We ran rev-vdW-DF2 on In2Mg2S4Se (space group P-3m1, #164) and found that its density is 3.86 g/cm³ and its energy above competing phases is 47 meV/atom. When rubidium silver phosphide (Rb3Ag3P2) (space group R-3m, #166) (temperature: 300, mass of: Rb, mass: 23.0) is calculated with Boltzmann equation in r²SCAN, with Rb's mass set to 23, the share of the lattice thermal conductivity that is tunnelling between modes at 300 K by the Boltzmann equation in r2SCAN, with one element's mass changed is 14.48 %, the share of the heat-carrying phonons' scattering that is by four-phonon collisions at 300 K by the Boltzmann equation in r2SCAN, with one element's mass changed is 18.2 %, the free path beyond which half of the heat is carried at 300 K by the Boltzmann equation in r2SCAN, with one element's mass changed is 11.2 nm, the lattice thermal conductivity along a at 300 K by the Boltzmann equation in r2SCAN, with one element's mass changed is 0.89 W/(m K), the lattice thermal conductivity along b at 300 K by the Boltzmann equation in r2SCAN, with one element's mass changed is 0.89 W/(m K) and the lattice thermal conductivity along c at 300 K by the Boltzmann equation in r2SCAN, with one element's mass changed is 0.77 W/(m K). When La2Al2Pb3 (space group C2/m) is calculated with r²SCAN, quasi-harmonic to first order, the mean linear thermal expansion at 300 K by r2SCAN is 15.66 10⁻⁶/K, the mean linear thermal expansion from 300 to 1000 K by r2SCAN is 16.1 10⁻⁶/K, the mean Grüneisen parameter at 300 K by r2SCAN is 1.70 and the thermal pressure coefficient at 300 K by r2SCAN is 2.37 MPa/K. We ran MPB, on r²SCAN with the gap of HSE06 on Li4N6Si2Sr3 (space group C2/m, #12) and found that its least pitch of two waveguides at 532 nm is 764 nm. When calcium bismuth oxide (Ca4Bi2O9) (space group P-3c1, #165) is calculated with r²SCANh, the volume is 14.3 Å³/atom. When the Ca-Pt-In compound Ca2PtIn8 (space group P4/mmm, #123) is calculated with r²SCAN, the formation energy is -0.47 eV/atom. We ran r²SCAN on a (010) slab of sodium calcium osmium oxide (NaCa2OsO6) (space group P2_1, #4) and found that its surface energy is 0.95 J/m2. We ran r²SCAN on a (21-30) slab of hafnium zirconium nitride (Hf2ZrN) (space group P6_3/mmc, #194) and found that its work function is 3.33 eV.